Q: What does PBE give for PdPt$_{3}$Si$_{8}$Ti$_{4}$ (Pm, No. 6)?
A: The average of the 6 shortest interatomic distances from the Pd site is 2.499 Å.

Q: What does r2SCAN+rVV10 give for PdN6H12O4 (C2/m) (remark: doubtful: the cells may be in different spin or electronic states, so their differences needn't come from the stated change)?
A: The average of the 6 shortest interatomic distances from the Pd site is 2.245 Å.

Q: What does rev-vdW-DF2 give for PdSe$_{4}$W (P2/m, No. 10)?
A: The average of the 6 shortest interatomic distances from the Pd site is 2.569 Å.